compound & case & method & remark & result \\
\hline
Mn substituting for Cu at the (112)[1-10] symmetric tilt grain boundary in θ-CuAl2 & solute concentration per unit boundary area: 1.21 nm⁻² & DFT-r2SCAN & may include another fault beside the boundary; a lower structure may exist & shortest Mn–Al interatomic distance 2.49 Å; shortest Mn–Cu interatomic distance 2.52 Å; Δδ_n (normal expansion, relative to clean GB) 0.00 Å \\
substitutional Mn on the Ni site at the Σ5(310)[001] symmetric tilt grain boundary of CsCl-type NiAl & solute concentration per unit boundary area: 1.29 nm⁻² & DFT-r2SCAN & - & shortest Mn–Al interatomic distance 2.60 Å; shortest Mn–Ni interatomic distance 2.79 Å; Δδ_n (normal expansion, relative to clean GB) 0.06 Å; magnetic moment of the Mn solute 3.42 μB \\